DFT results

ωB97M-V/SMD//B3LYP-D4 gives the first transition state in the aqueous cleavage of the Si-N bond of Si(NH2)2(OH)-NHSiH3 (a cluster model of silicon nitride) by HF with H3PO4 (3 further explicit waters, etchant at 1 mol/L, its parts already together, associative path; at this point: Si-F forms) (remark: the vibrations don't confirm a saddle) a WBI of the Si–N bond to the leaving group of 0.88, a q_IAO(central Si) of 1.88 e and an IAO atomic charge on the departing N atom of -1.19 e.
ωB97M-V/SMD//B3LYP-D4 predicts that the first intermediate in the aqueous cleavage of the Si-N bond of Si(NHSiH3)2(OH)-NHSiH3 (a cluster model of silicon nitride) by NH2OH (by its O) (3 further explicit waters, etchant at 1 mol/L, associative path; at this point: adduct) has a WBI of the Si–N bond to the leaving group of 0.70, a q_IAO(central Si) of 1.74 e and an IAO atomic charge on the departing N atom of -1.18 e.
ωB97M-V/SMD//B3LYP-D4 predicts that the third intermediate in the aqueous cleavage of the Si-N bond of Si(NH2)3-NHBH2 (a cluster model of SiBN) by acid hydrolysis with H3O⁺ (3 further explicit waters, etchant at 1 mol/L, associative path; at this point: adduct) has a WBI of the Si–N bond to the leaving group of 0.60, a q_IAO(central Si) of 1.75 e and an IAO atomic charge on the departing N atom of -0.91 e.
ωB97M-V/SMD//B3LYP-D4 predicts that the second intermediate that forms as H₃PO₄ cleaves the Si–N bond of an aqueous Si(NH₂)₂F-NHSiH₃ cluster representing silicon nitride (3 further explicit waters, etchant at 1 mol/L, associative path; at this point: adduct) has a WBI of the Si–N bond to the leaving group of 0.82, a q_IAO(central Si) of 1.85 e, an IAO atomic charge on the departing N atom of -1.18 e and a Wiberg bond order (WBO) of the new silicon–oxygen bond of 0.67.
ωB97M-V/SMD//B3LYP-D4 predicts that the intermediate in the aqueous cleavage of the Si-N bond of Si(NHSiH3)(OSiH3)(OH)-NHSiH3 (a cluster model of silicon oxynitride) by H3PO4 (3 further explicit waters, etchant at 1 mol/L, associative path; at this point: adduct) has a WBI of the Si–N bond to the leaving group of 0.41, a q_IAO(central Si) of 1.79 e and an IAO atomic charge on the departing N atom of -0.93 e.
ωB97M-V/SMD//B3LYP-D4 gives the third intermediate in the aqueous cleavage of the Si-N bond of Si(NH2)2F-NHSiH3 (a cluster model of silicon nitride) by H3PO4 (1 further explicit water, etchant at 1 mol/L, associative path; at this point: adduct) a WBI of the Si–N bond to the leaving group of 0.69, a q_IAO(central Si) of 1.81 e and an IAO atomic charge on the departing N atom of -1.20 e.
ωB97M-V/SMD//B3LYP-D4 gives the fourth transition state in the aqueous cleavage of the Si-N bond of Si(NH2)F2-N(SiH3)2 (a cluster model of silicon nitride) by acid hydrolysis with H3O⁺ (3 further explicit waters, etchant at 1 mol/L, associative path; at this point: Si-N breaks) a WBI of the Si–N bond to the leaving group of 0.12, a q_IAO(central Si) of 2.03 e and an IAO atomic charge on the departing N atom of -1.16 e.
ωB97M-V/SMD//B3LYP-D4 predicts that the first intermediate in the aqueous cleavage of the Si-N bond of Si(OH)3-NHSiH3 (a cluster model of silicon nitride) by water (helped by acetic acid) (3 further explicit waters, etchant at 1 mol/L, associative path; at this point: adduct) has a WBI of the Si–N bond to the leaving group of 0.42, a q_IAO(central Si) of 1.85 e and an IAO atomic charge on the departing N atom of -0.93 e.
ωB97M-V/SMD//B3LYP-D4 predicts that the second intermediate in the aqueous cleavage of the Si-N bond of SiF3-NHSiH3 (a cluster model of silicon nitride) by HF (3 further explicit waters, etchant at 1 mol/L, associative path; at this point: adduct) has a WBI of the Si–N bond to the leaving group of 0.48, a q_IAO(central Si) of 2.06 e and an IAO atomic charge on the departing N atom of -0.97 e.
ωB97M-V/SMD//B3LYP-D4 predicts that the first intermediate in the aqueous cleavage of the Si-N bond of Si(NH2)-NH at a corner of the cage Si4(NH)6, whose other corners bear H (a cluster model of silicon nitride) by F⁻ (3 further explicit waters, etchant at 1 mol/L, associative path; at this point: adduct) has a WBI of the Si–N bond to the leaving group of 0.56, a q_IAO(central Si) of 1.70 e, an IAO atomic charge on the departing N atom of -1.16 e and a Wiberg bond order (WBO) of the new silicon–fluorine bond of 0.39.
ωB97M-V/SMD//B3LYP-D4 gives the second transition state in the aqueous cleavage of the Si-N bond of Si(OH)-NH at a corner of the cage Si4(NH)6, whose other corners bear H (a cluster model of silicon nitride) by water (helped by H3PO4) (3 further explicit waters, etchant at 1 mol/L, associative path; at this point: H transfer) a WBI of the Si–N bond to the leaving group of 0.65, a q_IAO(central Si) of 1.75 e and an IAO atomic charge on the departing N atom of -1.12 e.
ωB97M-V/SMD//B3LYP-D4 gives the sixth intermediate in the aqueous cleavage of the Si-N bond of Si(NH2)3-NHSi(OH)3 (a cluster model of silicon nitride) by HF with H3O⁺ (3 further explicit waters, etchant at 1 mol/L, its parts already together, associative path; at this point: adduct) a WBI of the Si–N bond to the leaving group of 0.50, a q_IAO(central Si) of 1.79 e and an IAO atomic charge on the departing N atom of -0.96 e.
ωB97M-V/SMD//B3LYP-D4 predicts that the third transition state in the aqueous cleavage of the Si-N bond of SiH(NH2)2-NHSiH3 (a cluster model of hydrogen-rich nitride or polysilazane) by acid hydrolysis with H3O⁺ (3 further explicit waters, etchant at 1 mol/L, associative path; at this point: 2 H transfers) has a WBI of the Si–N bond to the leaving group of 0.76, a q_IAO(central Si) of 1.52 e and an IAO atomic charge on the departing N atom of -1.18 e.
ωB97M-V/SMD//B3LYP-D4 predicts that the third transition state of NH₂O⁻ attack on the silicon nitride model cluster Si(NHSiH₃)₃-NH₂ in aqueous solution (Si–N cleavage pathway) (3 further explicit waters, etchant at 1 mol/L, associative path; at this point: Si-O forms) has a WBI of the Si–N bond to the leaving group of 0.40, a q_IAO(central Si) of 1.70 e, an IAO atomic charge on the departing N atom of -0.74 e and a forming-bond Si–O Wiberg index of 0.11.
ωB97M-V/SMD//B3LYP-D4 gives the first transition state in the aqueous cleavage of the Si-N bond of Si(NH2)2F-N(SiH3)2 (a cluster model of silicon nitride) by OH⁻ (3 further explicit waters, etchant at 1 mol/L, associative path; at this point: Si-O forms and H transfer) a WBI of the Si–N bond to the leaving group of 0.70, a q_IAO(central Si) of 1.81 e, an IAO atomic charge on the departing N atom of -1.34 e and a forming-bond Si–O Wiberg index of 0.15.
ωB97M-V/SMD//B3LYP-D4 predicts that the intermediate in the aqueous cleavage of the Si-N bond of Si(OH)3-NHSiH3 (a cluster model of silicon nitride) by HCl (3 further explicit waters, etchant at 1 mol/L, its parts already together, associative path; at this point: adduct) has a WBI of the Si–N bond to the leaving group of 0.48, a q_IAO(central Si) of 1.77 e, an IAO atomic charge on the departing N atom of -0.94 e and a Wiberg bond order (WBO) of the new silicon–chlorine bond of 0.50.